Within r2SCAN meta-GGA, ZrGe in Fm3̄m (spin polarisation off) is found to have a heat of formation of -0.86 eV per atom.
Within r²SCAN+rVV10, Hg₉Se in P1̄ is found to have a heat of formation of -0.01 eV per atom.
Ta6Ga2Ge9As in C2 was studied in r2SCAN meta-GGA, where its heat of formation equals -0.23 eV per atom.
Within r2SCAN meta-GGA, the (112̄0) surface of Y₇Ga₁₆Sb in P6/mmm is found to have a γ_surf of 1.11 J/m².
Within r2SCAN meta-GGA, the (101̄3) surface of KVTeO₆ in P3̄1c (remark: may be polar) is found to have a γ_surf of 0.48 J/m².
Within r2SCAN meta-GGA, the (100) surface of B19 MoIr in Pmma is found to have a γ_surf of 2.68 J/m².
The (105) surface of Ag₄Zn₃ in I4/mmm was studied in r2SCAN meta-GGA, where its γ_surf equals 0.98 J/m².
Y₃CoSi₃I in R3m was studied in r2SCAN meta-GGA, where its net magnetization equals 0.00 μ_B/atom.
PbAl₂O₄ in Ama2 was studied in r2SCAN meta-GGA, where its heat of formation equals -2.71 eV per atom.
RbOs(PO₄)₂ in C2/m was studied in r2SCAN meta-GGA, where its highest magnetic moment on any atom equals 1.30 μB, its magnetisation μ0M equals 0.00 T and its ferromagnetic stabilization energy relative to the lowest competing magnetic order equals -69 meV per magnetic atom.
Within r2SCAN meta-GGA, BaMoO₂F₄ in P1 is found to have a net magnetization of 0.00 μ_B/atom.
MgV₂O₄(OH)₂ in Pnma was studied in r2SCAN meta-GGA, where its modulus of elasticity in shear equals 56 GPa and its modulus of elasticity equals 141 GPa.